Simulation summary

When SiSTe (space group R-3m) (under biaxial strain of +0.75% in the (0001) plane) is calculated with HSE06+D3(BJ), the computed band gap is 0.00 eV.
We ran DFT (LDA) on HfNb2Mo3N6 (space group P312) and found that its computed band gap is 0.00 eV.
We ran r2SCAN0 on Mg4S2SeTe (space group R3m) and found that its computed band gap is 3.24 eV.
When L11 NiCu (space group R-3m) is calculated with DFT (LDA), the computed band gap is 0.00 eV.
When Nb2O5 (space group C2/m) (+1.6% uniaxial strain along [100], other dimensions held) is calculated with DD-r2SCANH, the computed band gap is 5.04 eV. Experimentally, unstrained Nb2O5 (orthorhombic, Pbam) has a band gap of 3.5 eV.
We ran sX-LDA on Zr3HfO (space group Pm-3m) and found that its computed band gap is 0.00 eV.
When AlRuY (space group P-62m) is calculated with HSEsol, the computed band gap is 0.00 eV.
When HgNa2Cs2As2 (space group R-3m) is calculated with DFT-HSE06, the computed band gap is 1.25 eV.
We ran r2SCAN+rVV10 on Ni4Mn3Cu (space group Fmm2) and found that its computed band gap is 0.00 eV.
We ran BEEF-vdW on Bi3Sb2Se (space group P-3m1) and found that its computed band gap is 0.00 eV.
We ran HSEsol on Sr3BAsO3 (space group P63/mmc) (on the lattice of Ca3BAsO3) and found that its computed band gap is 2.96 eV.
When CaO2 (space group Cmcm) (under biaxial strain of +1.5% in the (001) plane) is calculated with HSEsol, the computed band gap is 4.31 eV.
When In2AuBaSi (space group I4mm) is calculated with MS-PBEl, the computed band gap is 0.00 eV.
We ran optB86b-vdW+U on Ru2O3 (space group Immm) and found that its computed band gap is 0.00 eV.
We ran DFT-HSE06 on Y2GeMoO8 (space group I-4) and found that its computed band gap is 4.03 eV.
We ran rVV10 on Ta2Co (space group I4/mcm) and found that its computed band gap is 0.00 eV. In experiments on it, the band gap is 0 eV (C16, a metal, no gap).